With SevenNet-l3i5 (machine-learned potential), we obtain for Cd2PbK2Te4 [C2/m, #12] (uniaxial strain ε = +1% along [100]) a ΔE vs. the undeformed cell of 0.268 meV/atom and a stress along the uniaxial loading direction (positive for tension) of 0.227 GPa. With PBEsol, we obtain for WTiO5 [Pmc21, #26] (ε = +1.5% along [100], all other strain components zero) a ΔE vs. the undeformed cell of 1.458 meV/atom and a stress along the uniaxial loading direction (positive for tension) of 2.327 GPa. With SevenNet-l3i5 (machine-learned potential), we obtain for strontium pyrotantalate [Cmc21, #36] (uniaxial strain ε = -1.5% along [010]) a ΔE vs. the undeformed cell of 1.486 meV/atom and a stress along the uniaxial loading direction (positive for tension) of -1.972 GPa. With PET-MAD-S 1.6 (machine-learned potential), we obtain for Ir6Y2B [Fm-3m, #225] ((001) in-plane biaxial strain of +2%) a ΔE vs. the undeformed cell of 13.96 meV/atom and a ⟨σ_∥⟩ (tension positive) of 6.893 GPa.